First-principles data

r2SCAN run on wurtzite AlN (P63mc), Ca on Al's site next to interstitial H, charge 0, atom: Ca with 5 N at 2.19 to 2.94 Å, part of the defect finished: Bader charge of Ca (ground state) = 1.42 e
r2SCAN run on TaB2 (P6/mmm), Ca on Ta's site finished: Bader charge of Ca = 1.13 e, magnetic moment of Ca = 0 μB, relaxation volume = 4.2 Å³, shortest Ca-B distance = 2.46 Å, shortest Ca-Ta distance = 3.10 Å